| Compound | System | Theory | Remark | Result |
|---|---|---|---|---|
| clean Cu(100) surface | C atom (bonded to 3 H and Si; one of 3 alike) of intact adsorbed SiMe3Cl, surface concentration Γ = 0.99 nm⁻² | r2SCAN+rVV10 | - | shortest C–H bond 1.09 Å; longest C–H bond 1.10 Å; d(C–Si) 1.85 Å; vertical distance above the highest heavy atom of the adsorbate-free surface 3.5 Å |
| Si0.5Ge0.5(100), with OH on each dimer's Si and H on its Ge, on alternate sides of the row | C atom (in C2H5; bonded to 2 H and C, and to Si of the surface) of reacted ZnEt2 (split into C2H5Zn (on Ge and O) and C2H5 (on Si)), coverage 0.82 per nm² | r2SCAN+rVV10 | one random arrangement of the alloy; other products may be lower | shortest C–H bond 1.09 Å; longest C–H bond 1.10 Å; bonded C–C distance 1.53 Å; r(C_ads–Si_surf) 1.87 Å; vertical distance above the highest heavy atom of the adsorbate-free surface -0.3 Å |
| p(2×2) asymmetric-dimer reconstruction of clean Ge(100) | C atom (in C8H24N4Ta; bonded to 3 H and N; one of 8 alike) of reacted Ta(NMe2)5 (split into C8H24N4Ta (on Ge) and C2H6N (on Ge)), surface concentration Γ = 0.78 nm⁻² | r2SCAN+rVV10 | other products may be lower | shortest C–H bond 1.09 Å; longest C–H bond 1.10 Å; d(C–N) 1.45 Å; vertical distance above the highest heavy atom of the adsorbate-free surface 5.4 Å |
| amorphous HfO2 bearing 6.7 OH groups per square nanometer | C atom (bonded to 3 H and N; one of 6 alike) of intact adsorbed Al(NMe2)3, surface concentration Γ = 0.84 nm⁻² | r2SCAN+rVV10 | one small patch, and a learned potential made the glass; at best metastable, as a reacted form is lower | shortest C–H bond 1.09 Å; longest C–H bond 1.10 Å; d(C–N) 1.49 Å; vertical distance above the highest heavy atom of the adsorbate-free surface 0.0 Å |
| hydroxyl-covered monoclinic ZrO2(-111) with a bridging OH density of 4.5 × 10¹⁴ cm⁻² | C atom (bonded to 3 H and N; one of 6 alike) of intact adsorbed SiH(NMe2)3, surface concentration Γ = 0.75 nm⁻² | r2SCAN+rVV10 | a bond of the surface opens | shortest C–H bond 1.09 Å; longest C–H bond 1.10 Å; d(C–N) 1.49 Å; vertical distance above the highest heavy atom of the adsorbate-free surface 2.0 Å |
| NiSi(010) (clean surface, Pnma indexing, b = shortest axis) | C atom (in C6H7; bonded to 3 H and C) of reacted Pt(MeCp)Me3 (split into C2H6Pt (on Ni and Si), C6H7 (on Ni and Si) and CH3 (on Si)), surface concentration Γ = 0.89 nm⁻² | r2SCAN+rVV10 | the thin slab distorts; the surface is metastable, as it has a lower form; other products may be lower | shortest C–H bond 1.09 Å; longest C–H bond 1.10 Å; bonded C–C distance 1.49 Å; vertical distance above the highest heavy atom of the adsorbate-free surface 3.0 Å |
| Ru(0001) slab with an ordered (2×2) overlayer of O adatoms in threefold hcp positions (¼ monolayer) | C atom (in C2H5Zn; bonded to 3 H and C) of reacted ZnEt2 (split into C2H5Zn (on Ru) and C2H5 (on Ru)), surface concentration Γ = 0.57 nm⁻² | r2SCAN+rVV10 | other products may be lower | shortest C–H bond 1.09 Å; longest C–H bond 1.10 Å; bonded C–C distance 1.53 Å; vertical distance above the highest heavy atom of the adsorbate-free surface 2.8 Å |
| α-cristobalite SiO2(101) surface with 4.9 single silanol groups per nm² | C atom (in C6H16HfN2O; bonded to 3 H and N; one of 2 alike) of the adsorbed product of the step O-Hf(NEtMe)3* + O → O-HfO(NEtMe)2* + NEtMe (earlier: Hf(NEtMe)4 binds at O-H and loses NEtMe as HNEtMe), surface concentration Γ = 0.61 nm⁻² | r2SCAN+rVV10 | the product may have lower forms | shortest C–H bond 1.09 Å; longest C–H bond 1.10 Å; d(C–N) 1.45 Å; vertical distance above the highest heavy atom of the adsorbate-free surface 2.8 Å |
| β-Si3N4(0001) with 6.0 F and 6.0 NH per nm² | C atom (in C2H5; bonded to 2 H and C, and to Si of the surface) of reacted AlEt3 (split into C4H10AlF (with F from the slab, on F) and C2H5 (on Si)), coverage 0.67 per nm² | r2SCAN+rVV10 | other products may be lower | shortest C–H bond 1.09 Å; longest C–H bond 1.10 Å; bonded C–C distance 1.53 Å; r(C_ads–Si_surf) 1.86 Å; vertical distance above the highest heavy atom of the adsorbate-free surface 0.5 Å |